Computed values

ordered Sr₀.₅Ca₀.₅S (space group R3̄m) was studied in r2SCAN-L, where its ΔE_f equals -2.37 eV atom⁻¹. IrRuGe₂ (space group P4/mmm) was studied in DFT-HSE06, where its calculated electronic band gap equals 0.00 eV. Within MACE-MPA-0+D3(BJ) (machine-learned potential), N (space group C2221) is found to have an atomic volume of 23.2 Å3/atom. Within OFR2, Zn₂ScSi (space group P4/mmm) is found to have an atomic volume of 15.5 Å3/atom.